Relaxed structures from a DFT study of Ti(CH3CH(CH3)OH)(NH2) adsorbed on N/Ti-terminated TiN(100)

They can include metastable forms and reference structures, such as a clean host or a free molecule. Learned potentials proposed many of the starting structures, and made any amorphous part.

A slab (C3H10N49OTi49), relaxed in rev-vdW-DF2 with the first 48 atoms held:
112
Lattice="10.7848 0 0 -4.148 9.9552 0 0 0 25" pbc="T T F"
N 0.01 0 6
Ti 2.084 0.415 6
N 4.158 0.83 6
Ti 6.232 1.244 6
N 8.306 1.659 6
Ti -0.405 2.074 6
N 1.669 2.489 6
Ti 3.743 2.904 6
N 5.817 3.318 6
Ti 7.891 3.733 6
N -0.82 4.148 6
Ti 1.254 4.563 6
N 3.328 4.978 6
Ti 5.402 5.392 6
N 7.476 5.807 6
Ti -1.234 6.222 6
N 0.84 6.637 6
Ti 2.914 7.052 6
N 4.988 7.466 6
Ti 7.062 7.881 6
N -1.649 8.296 6
Ti 0.425 8.711 6
N 2.499 9.126 6
Ti 4.573 9.54 6
Ti 0.01 0 8.115
N 2.084 0.415 8.115
Ti 4.158 0.83 8.115
N 6.232 1.244 8.115
Ti 8.306 1.659 8.115
N -0.405 2.074 8.115
Ti 1.669 2.489 8.115
N 3.743 2.904 8.115
Ti 5.817 3.318 8.115
N 7.891 3.733 8.115
Ti -0.82 4.148 8.115
N 1.254 4.563 8.115
Ti 3.328 4.978 8.115
N 5.402 5.392 8.115
Ti 7.476 5.807 8.115
N -1.234 6.222 8.115
Ti 0.84 6.637 8.115
N 2.914 7.052 8.115
Ti 4.988 7.466 8.115
N 7.062 7.881 8.115
Ti -1.649 8.296 8.115
N 0.425 8.711 8.115
Ti 2.499 9.126 8.115
N 4.573 9.54 8.115
N 0.013 0.001 10.238
Ti 2.108 0.391 10.245
Ti 6.215 1.231 10.22
N 8.306 1.662 10.233
Ti -0.392 2.067 10.209
N 1.67 2.487 10.238
Ti 3.746 2.877 10.233
N 5.82 3.324 10.228
Ti 7.889 3.735 10.202
N -0.822 4.146 10.233
Ti 1.251 4.581 10.226
N 3.327 4.98 10.233
Ti 5.397 5.399 10.198
N 7.475 5.805 10.233
Ti -1.216 6.237 10.223
N 0.84 6.641 10.248
Ti 2.883 7.067 10.223
N 4.979 7.464 10.235
Ti 7.068 7.886 10.22
N -1.648 8.288 10.249
N 2.497 9.126 10.249
Ti 4.571 9.538 10.219
N 4.158 0.828 10.252
Ti 0.415 8.718 10.318
Ti 10.696 -0.001 12.223
Ti 8.299 1.684 12.221
Ti 1.633 2.571 12.221
Ti 5.839 3.35 12.218
Ti -0.846 4.146 12.221
Ti 3.351 4.98 12.215
Ti 7.448 5.774 12.222
Ti 4.989 7.446 12.226
Ti 4.265 0.969 12.328
Ti -1.731 8.152 12.293
Ti 2.588 9.135 12.291
N 6.261 1.273 12.366
N -0.41 2.073 12.381
N 3.742 2.937 12.381
N 7.891 3.734 12.379
N 1.255 4.546 12.391
N 5.402 5.394 12.379
N -1.257 6.191 12.378
Ti 0.877 6.545 12.357
N 2.932 7.045 12.369
N 7.045 7.873 12.399
N 0.404 8.729 12.37
N 4.573 9.542 12.401
N 2.041 0.446 12.471
H 2.249 0.214 13.469
Ti 0.389 8.732 14.242
O 4.188 0.644 14.544
N 0.829 6.789 14.614
H 5.039 3.292 14.736
H 2.581 2.835 14.848
H 0.114 6.175 15.019
H 1.738 6.523 15.004
H 6.214 2.097 15.384
C 5.245 2.586 15.559
C 4.129 1.551 15.652
C 2.748 2.194 15.73
H 1.96 1.428 15.776
H 5.304 3.172 16.489
H 4.288 0.953 16.572
H 2.667 2.828 16.627

A slab (C3H10N49OTi49), relaxed in rev-vdW-DF2 with the first 48 atoms held:
112
Lattice="10.7848 0 0 -4.148 9.9552 0 0 0 25" pbc="T T F"
N 0.01 0 6
Ti 2.084 0.415 6
N 4.158 0.83 6
Ti 6.232 1.244 6
N 8.306 1.659 6
Ti -0.405 2.074 6
N 1.669 2.489 6
Ti 3.743 2.904 6
N 5.817 3.318 6
Ti 7.891 3.733 6
N -0.82 4.148 6
Ti 1.254 4.563 6
N 3.328 4.978 6
Ti 5.402 5.392 6
N 7.476 5.807 6
Ti -1.234 6.222 6
N 0.84 6.637 6
Ti 2.914 7.052 6
N 4.988 7.466 6
Ti 7.062 7.881 6
N -1.649 8.296 6
Ti 0.425 8.711 6
N 2.499 9.126 6
Ti 4.573 9.54 6
Ti 0.01 0 8.115
N 2.084 0.415 8.115
Ti 4.158 0.83 8.115
N 6.232 1.244 8.115
Ti 8.306 1.659 8.115
N -0.405 2.074 8.115
Ti 1.669 2.489 8.115
N 3.743 2.904 8.115
Ti 5.817 3.318 8.115
N 7.891 3.733 8.115
Ti -0.82 4.148 8.115
N 1.254 4.563 8.115
Ti 3.328 4.978 8.115
N 5.402 5.392 8.115
Ti 7.476 5.807 8.115
N -1.234 6.222 8.115
Ti 0.84 6.637 8.115
N 2.914 7.052 8.115
Ti 4.988 7.466 8.115
N 7.062 7.881 8.115
Ti -1.649 8.296 8.115
N 0.425 8.711 8.115
Ti 2.499 9.126 8.115
N 4.573 9.54 8.115
Ti 2.086 0.422 10.22
N 4.158 0.834 10.238
Ti 6.221 1.253 10.208
N 8.306 1.657 10.233
Ti -0.397 2.097 10.223
N 1.662 2.487 10.249
Ti 3.713 2.916 10.243
N 5.816 3.319 10.241
Ti 7.911 3.738 10.226
N -0.815 4.15 10.249
N 3.327 4.977 10.249
Ti 5.379 5.385 10.233
N 7.479 5.807 10.236
Ti -1.21 6.199 10.224
N 0.84 6.635 10.249
Ti 2.907 7.032 10.219
N 4.992 7.471 10.229
Ti 7.071 7.878 10.197
N -1.648 8.287 10.235
Ti 0.423 8.709 10.219
N 2.502 9.127 10.232
Ti 4.576 9.54 10.201
N -4.139 9.953 10.233
Ti 1.263 4.557 10.315
Ti 4.196 0.738 12.223
Ti 8.316 1.634 12.221
Ti 5.908 3.317 12.222
Ti 7.469 5.829 12.221
Ti 5.011 7.497 12.215
Ti -1.669 8.29 12.226
Ti 2.525 9.129 12.22
Ti 6.627 9.916 12.222
Ti 1.57 2.358 12.292
Ti 3.408 5.133 12.318
Ti 0.813 6.724 12.291
N 2.083 0.397 12.399
N 6.234 1.241 12.381
N -0.423 2.041 12.378
N 7.876 3.727 12.392
Ti -0.914 4.148 12.358
N 1.279 4.551 12.37
N 5.428 5.405 12.395
N -1.248 6.236 12.37
N 2.928 7.091 12.363
N 7.063 7.881 12.379
N 0.427 8.712 12.401
N 4.574 9.541 12.379
N 3.79 2.874 12.471
H 3.492 2.986 13.466
Ti 1.302 4.54 14.244
O 3.162 4.925 14.527
N -0.66 4.194 14.614
H 4.306 7.294 14.908
H -0.95 3.298 15.019
H -1.254 4.931 15.006
H 5.156 4.94 14.997
C 4.192 5.198 15.48
C 4.202 6.683 15.819
H 3.255 6.973 16.303
H 3.978 3.258 16.429
H 5.036 6.923 16.496
C 3.997 4.322 16.71
H 3.047 4.567 17.212
H 4.813 4.477 17.432

A slab (C3H10N49OTi49), relaxed in rev-vdW-DF2 with the first 48 atoms held:
112
Lattice="10.7848 0 0 -4.148 9.9552 0 0 0 25" pbc="T T F"
N 0.01 0 6
Ti 2.084 0.415 6
N 4.158 0.83 6
Ti 6.232 1.244 6
N 8.306 1.659 6
Ti -0.405 2.074 6
N 1.669 2.489 6
Ti 3.743 2.904 6
N 5.817 3.318 6
Ti 7.891 3.733 6
N -0.82 4.148 6
Ti 1.254 4.563 6
N 3.328 4.978 6
Ti 5.402 5.392 6
N 7.476 5.807 6
Ti -1.234 6.222 6
N 0.84 6.637 6
Ti 2.914 7.052 6
N 4.988 7.466 6
Ti 7.062 7.881 6
N -1.649 8.296 6
Ti 0.425 8.711 6
N 2.499 9.126 6
Ti 4.573 9.54 6
Ti 0.01 0 8.115
N 2.084 0.415 8.115
Ti 4.158 0.83 8.115
N 6.232 1.244 8.115
Ti 8.306 1.659 8.115
N -0.405 2.074 8.115
Ti 1.669 2.489 8.115
N 3.743 2.904 8.115
Ti 5.817 3.318 8.115
N 7.891 3.733 8.115
Ti -0.82 4.148 8.115
N 1.254 4.563 8.115
Ti 3.328 4.978 8.115
N 5.402 5.392 8.115
Ti 7.476 5.807 8.115
N -1.234 6.222 8.115
Ti 0.84 6.637 8.115
N 2.914 7.052 8.115
Ti 4.988 7.466 8.115
N 7.062 7.881 8.115
Ti -1.649 8.296 8.115
N 0.425 8.711 8.115
Ti 2.499 9.126 8.115
N 4.573 9.54 8.115
N 0.011 -0.001 10.241
Ti 2.086 0.39 10.233
N 4.16 0.835 10.229
Ti 6.231 1.247 10.201
N 8.304 1.658 10.233
Ti -0.408 2.094 10.226
N 1.668 2.491 10.236
Ti 3.737 2.911 10.197
N 5.816 3.316 10.233
Ti 7.909 3.749 10.223
N -0.819 4.153 10.249
Ti 1.224 4.576 10.224
N 3.32 4.975 10.235
Ti 5.408 5.397 10.22
N 7.477 5.799 10.248
N 0.838 6.637 10.249
Ti 2.913 7.049 10.219
N 4.991 7.468 10.238
Ti 7.084 7.857 10.243
N -1.649 8.295 10.249
Ti 0.41 8.697 10.219
N 2.499 9.129 10.232
Ti 4.585 9.534 10.208
Ti -1.244 6.228 10.315
Ti -0.026 0.083 12.222
Ti 4.178 0.862 12.216
Ti 8.279 1.659 12.221
Ti 1.692 2.49 12.221
Ti 5.788 3.285 12.222
Ti 3.33 4.957 12.226
Ti 4.888 7.466 12.223
Ti 2.491 9.151 12.221
Ti 7.394 5.664 12.291
Ti 0.93 6.646 12.291
Ti -1.536 8.429 12.318
N 2.085 0.443 12.395
N 6.231 1.246 12.379
N -0.405 2.058 12.391
N 3.743 2.905 12.379
N 7.868 3.704 12.378
Ti -0.783 4.061 12.358
N 1.272 4.556 12.37
N 5.386 5.385 12.399
N -1.254 6.24 12.37
N 2.914 7.054 12.401
N 0.456 8.74 12.363
N 4.568 9.541 12.381
N 7.016 7.913 12.47
H 7.234 7.676 13.464
Ti -1.272 6.256 14.243
O -1.64 8.12 14.527
N -0.841 4.312 14.614
H 4.169 0.202 14.921
H 9.228 3.7 15.017
H 0.067 4.045 15.007
H -2.469 9.933 15.001
C -1.831 9.165 15.483
C -0.49 9.798 15.829
H 0.172 9.059 16.309
H 7.282 8.149 16.421
H 3.522 0.696 16.51
C -2.549 8.614 16.709
H -1.927 7.855 17.211
H -2.756 9.417 17.431

A slab (C3H10N49OTi49), relaxed in rev-vdW-DF2 with the first 48 atoms held:
112
Lattice="10.7848 0 0 -4.148 9.9552 0 0 0 25" pbc="T T F"
N 0.01 0 6
Ti 2.084 0.415 6
N 4.158 0.83 6
Ti 6.232 1.244 6
N 8.306 1.659 6
Ti -0.405 2.074 6
N 1.669 2.489 6
Ti 3.743 2.904 6
N 5.817 3.318 6
Ti 7.891 3.733 6
N -0.82 4.148 6
Ti 1.254 4.563 6
N 3.328 4.978 6
Ti 5.402 5.392 6
N 7.476 5.807 6
Ti -1.234 6.222 6
N 0.84 6.637 6
Ti 2.914 7.052 6
N 4.988 7.466 6
Ti 7.062 7.881 6
N -1.649 8.296 6
Ti 0.425 8.711 6
N 2.499 9.126 6
Ti 4.573 9.54 6
Ti 0.01 0 8.115
N 2.084 0.415 8.115
Ti 4.158 0.83 8.115
N 6.232 1.244 8.115
Ti 8.306 1.659 8.115
N -0.405 2.074 8.115
Ti 1.669 2.489 8.115
N 3.743 2.904 8.115
Ti 5.817 3.318 8.115
N 7.891 3.733 8.115
Ti -0.82 4.148 8.115
N 1.254 4.563 8.115
Ti 3.328 4.978 8.115
N 5.402 5.392 8.115
Ti 7.476 5.807 8.115
N -1.234 6.222 8.115
Ti 0.84 6.637 8.115
N 2.914 7.052 8.115
Ti 4.988 7.466 8.115
N 7.062 7.881 8.115
Ti -1.649 8.296 8.115
N 0.425 8.711 8.115
Ti 2.499 9.126 8.115
N 4.573 9.54 8.115
N 0.011 0.002 10.233
Ti 2.095 0.406 10.208
N 4.158 0.826 10.238
Ti 6.23 1.237 10.22
N 8.307 1.661 10.233
Ti -0.407 2.074 10.201
N 1.666 2.487 10.232
Ti 3.745 2.905 10.219
N 5.816 3.327 10.235
Ti 7.882 3.736 10.197
N -0.824 4.144 10.229
Ti 1.261 4.582 10.219
N 3.328 4.979 10.249
Ti 5.379 5.415 10.224
N 7.474 5.808 10.236
Ti -1.21 6.229 10.233
N 0.841 6.637 10.249
N 4.983 7.464 10.249
Ti 7.042 7.876 10.226
N -1.648 8.295 10.241
Ti 0.456 8.698 10.244
N 2.506 9.128 10.249
Ti 4.565 9.518 10.223
Ti 2.905 7.058 10.315
Ti 0 0.025 12.221
Ti 4.12 0.921 12.223
Ti 8.326 1.698 12.222
Ti 1.643 2.486 12.22
Ti 5.837 3.325 12.226
Ti -0.843 4.117 12.215
Ti 7.485 5.785 12.221
Ti -1.74 8.297 12.222
Ti 3.355 4.891 12.29
Ti 0.76 6.481 12.318
Ti 2.599 9.257 12.292
N 2.082 0.418 12.381
N 6.233 1.263 12.399
N -0.406 2.074 12.379
N 3.741 2.902 12.401
N 7.89 3.733 12.379
N 1.24 4.523 12.363
N 5.416 5.378 12.37
N -1.259 6.21 12.395
N 2.889 7.063 12.37
Ti 5.083 7.466 12.357
N 7.077 7.887 12.391
N 4.591 9.573 12.378
N 0.379 8.74 12.472
H 0.677 8.628 13.467
Ti 2.869 7.074 14.243
O 1.01 6.687 14.528
N 4.83 7.421 14.613
H -0.157 4.327 14.905
H -0.979 6.691 15.021
H 5.425 6.686 15.006
H 5.12 8.318 15.017
C -0.013 6.417 15.491
C -0.035 4.93 15.818
H 0.914 4.627 16.288
H -0.863 4.695 16.503
H 0.238 8.346 16.454
C 0.206 7.281 16.726
H 1.158 7.017 17.217
H -0.605 7.131 17.454

A slab (C3H10N49OTi49), relaxed in rev-vdW-DF2 with the first 48 atoms held:
112
Lattice="10.7848 0 0 -4.148 9.9552 0 0 0 25" pbc="T T F"
N 0.01 0 6
Ti 2.084 0.415 6
N 4.158 0.83 6
Ti 6.232 1.244 6
N 8.306 1.659 6
Ti -0.405 2.074 6
N 1.669 2.489 6
Ti 3.743 2.904 6
N 5.817 3.318 6
Ti 7.891 3.733 6
N -0.82 4.148 6
Ti 1.254 4.563 6
N 3.328 4.978 6
Ti 5.402 5.392 6
N 7.476 5.807 6
Ti -1.234 6.222 6
N 0.84 6.637 6
Ti 2.914 7.052 6
N 4.988 7.466 6
Ti 7.062 7.881 6
N -1.649 8.296 6
Ti 0.425 8.711 6
N 2.499 9.126 6
Ti 4.573 9.54 6
Ti 0.01 0 8.115
N 2.084 0.415 8.115
Ti 4.158 0.83 8.115
N 6.232 1.244 8.115
Ti 8.306 1.659 8.115
N -0.405 2.074 8.115
Ti 1.669 2.489 8.115
N 3.743 2.904 8.115
Ti 5.817 3.318 8.115
N 7.891 3.733 8.115
Ti -0.82 4.148 8.115
N 1.254 4.563 8.115
Ti 3.328 4.978 8.115
N 5.402 5.392 8.115
Ti 7.476 5.807 8.115
N -1.234 6.222 8.115
Ti 0.84 6.637 8.115
N 2.914 7.052 8.115
Ti 4.988 7.466 8.115
N 7.062 7.881 8.115
Ti -1.649 8.296 8.115
N 0.425 8.711 8.115
Ti 2.499 9.126 8.115
N 4.573 9.54 8.115
N 0.014 0.002 10.238
Ti 2.107 0.391 10.244
N 4.158 0.828 10.249
Ti 6.217 1.231 10.219
N 8.306 1.662 10.232
Ti -0.393 2.067 10.208
N 1.67 2.488 10.241
Ti 3.746 2.879 10.233
N 5.819 3.324 10.228
Ti 7.89 3.736 10.201
N -0.821 4.147 10.233
Ti 1.251 4.583 10.226
N 3.327 4.98 10.236
Ti 5.396 5.4 10.197
N 7.475 5.805 10.233
Ti -1.216 6.237 10.223
N 0.84 6.642 10.249
Ti 2.884 7.065 10.224
N 4.979 7.464 10.235
Ti 7.068 7.886 10.22
N -1.648 8.288 10.248
N 2.497 9.125 10.249
Ti 4.572 9.538 10.219
Ti 0.416 8.717 10.315
Ti 10.696 0 12.223
Ti 8.299 1.684 12.221
Ti 1.633 2.572 12.222
Ti 5.837 3.351 12.215
Ti -0.846 4.148 12.221
Ti 3.352 4.979 12.221
Ti 7.448 5.774 12.222
Ti 4.989 7.446 12.226
Ti 4.271 0.963 12.318
Ti -1.732 8.153 12.292
Ti 2.589 9.135 12.29
N 6.263 1.273 12.363
N -0.409 2.075 12.381
N 3.745 2.931 12.395
N 7.891 3.735 12.379
N 1.255 4.546 12.391
N 5.402 5.394 12.379
N -1.258 6.192 12.378
Ti 0.876 6.549 12.358
N 2.932 7.045 12.37
N 7.045 7.874 12.399
N 0.405 8.729 12.37
N 4.573 9.543 12.401
N 2.039 0.447 12.471
H 2.257 0.212 13.466
Ti 0.387 8.745 14.243
O 4.175 0.654 14.528
N 0.821 6.801 14.613
H 5.872 2.667 14.897
H 3.379 2.478 15.014
H 0.105 6.188 15.018
H 1.729 6.535 15.006
C 4.014 1.702 15.486
C 5.369 2.316 15.812
H 6.026 1.569 16.283
H 2.344 0.708 16.451
H 5.254 3.172 16.494
C 3.308 1.161 16.723
H 3.928 0.394 17.216
H 3.122 1.967 17.448

A slab (C3H10N49OTi49, net moment 0.8 μB), relaxed in rev-vdW-DF2 with the first 48 atoms held:
112
Lattice="10.7848 0 0 -4.148 9.9552 0 0 0 25" pbc="T T F"
N 0.01 0 6
Ti 2.084 0.415 6
N 4.158 0.83 6
Ti 6.232 1.244 6
N 8.306 1.659 6
Ti -0.405 2.074 6
N 1.669 2.489 6
Ti 3.743 2.904 6
N 5.817 3.318 6
Ti 7.891 3.733 6
N -0.82 4.148 6
Ti 1.254 4.563 6
N 3.328 4.978 6
Ti 5.402 5.392 6
N 7.476 5.807 6
Ti -1.234 6.222 6
N 0.84 6.637 6
Ti 2.914 7.052 6
N 4.988 7.466 6
Ti 7.062 7.881 6
N -1.649 8.296 6
Ti 0.425 8.711 6
N 2.499 9.126 6
Ti 4.573 9.54 6
Ti 0.01 0 8.115
N 2.084 0.415 8.115
Ti 4.158 0.83 8.115
N 6.232 1.244 8.115
Ti 8.306 1.659 8.115
N -0.405 2.074 8.115
Ti 1.669 2.489 8.115
N 3.743 2.904 8.115
Ti 5.817 3.318 8.115
N 7.891 3.733 8.115
Ti -0.82 4.148 8.115
N 1.254 4.563 8.115
Ti 3.328 4.978 8.115
N 5.402 5.392 8.115
Ti 7.476 5.807 8.115
N -1.234 6.222 8.115
Ti 0.84 6.637 8.115
N 2.914 7.052 8.115
Ti 4.988 7.466 8.115
N 7.062 7.881 8.115
Ti -1.649 8.296 8.115
N 0.425 8.711 8.115
Ti 2.499 9.126 8.115
N 4.573 9.54 8.115
N 0.009 0.002 10.238
Ti 6.222 1.24 10.218
N 8.306 1.662 10.242
Ti -0.38 2.062 10.238
N 1.667 2.487 10.246
Ti 3.722 2.885 10.231
N 5.814 3.317 10.242
Ti 7.894 3.734 10.211
N -0.819 4.144 10.24
Ti 1.257 4.534 10.226
N 3.329 4.976 10.239
Ti 5.405 5.391 10.211
N 7.476 5.808 10.238
Ti -1.236 6.227 10.21
N 0.843 6.631 10.239
Ti 2.914 7.054 10.21
N 4.988 7.465 10.238
Ti 7.069 7.899 10.238
N -1.647 8.301 10.248
Ti 0.415 8.723 10.218
N 2.499 9.124 10.238
Ti 4.579 9.542 10.217
Ti 2.075 0.424 10.317
N 4.154 0.827 10.26
Ti 8.283 1.675 12.232
Ti 5.818 3.332 12.231
Ti -0.835 4.15 12.226
Ti 3.34 4.986 12.226
Ti 7.466 5.801 12.228
Ti 0.86 6.625 12.227
Ti 4.98 7.446 12.229
Ti 2.5 9.109 12.229
Ti 4.23 0.83 12.29
Ti -1.599 8.22 12.273
Ti 6.545 9.947 12.294
N 2.071 0.401 12.386
N 6.232 1.243 12.396
N -0.44 2.092 12.37
Ti 1.668 2.554 12.353
N 3.76 2.917 12.379
N 7.886 3.735 12.385
N 1.252 4.582 12.379
N 5.404 5.392 12.39
N -1.231 6.215 12.391
N 2.917 7.046 12.385
N 7.052 7.861 12.398
N 0.448 8.693 12.364
N 4.554 9.535 12.404
Ti 1.779 0.365 14.274
N 1.709 2.355 14.605
H 0.834 2.778 14.939
H 2.497 2.914 14.949
H 7.172 7.416 14.876
H 5.224 9.056 15.258
C 7.287 7.321 15.969
H -2.442 7.12 16.196
O -3.09 9.676 16.204
H 6.684 6.466 16.309
C 5.363 8.931 16.344
H 0.835 0.533 16.7
H 4.699 8.128 16.698
C 6.807 8.581 16.655
H 5.057 9.865 16.84
H 6.962 8.503 17.745
